[r2SCAN+U+rVV10] cubic Mn3TlK4Br12 in Im-3m, cubic: nearest neighbours (Mn–Br) = 2.55 Å, nearest neighbours (Tl–Br) = 2.86 Å, nearest neighbours (K–Br) = 3.82 Å
[r2SCAN+U] monoclinic FeAs2O7 in C2, monoclinic: nearest neighbours (As–O) = 1.66 Å, nearest neighbours (Fe–O) = 1.92 Å